First-principles data

At the r2SCAN+rVV10 with HSE06 band edges level, an Ag antisite on the Mg site in InMg₂AgTe₄ (I4̄2m) (remark: further charges may be stable) shows an E(−/0) - E_VBM of 0.46 eV and an E_CBM - E(−/0) of 1.60 eV. At the r²SCAN level, the (100) facet of GaIn₉Ca₂ (P4/mmm) (terminated by 6 In, with Ca₂In₃Ga beneath) shows a work function of 4.00 eV. According to r2SCAN+U, the (110) facet of MnRbO₂ (P1̄) (Rb-terminated, with Rb and Rb beneath) has a local moment on the manganese atoms nearest the surface of 3.24 Bohr magnetons. At the r2SCAN with HSE06 band edges level, interstitial Li in CsNO2 (P3121) (in equilibrium with the phases into which the crystal would decompose) shows a defect formation energy at mid-gap of 0.87 eV.